Simulation summary

At the DFT (PBEsol) level, Au₄Al₃ (I4/mmm) shows a bulk modulus of 137 GPa. According to DFT (PBEsol), Ca2CuAu (Cmmm) has a bulk modulus of 49 GPa. According to DFT (PBEsol), TaNb₂VN₄ (P3m1) has a bulk modulus of 343 GPa. According to MACE-MPA-0 (machine-learned potential), Pd₇GaAs₂ (I4/mmm) has a bulk modulus of 136 GPa.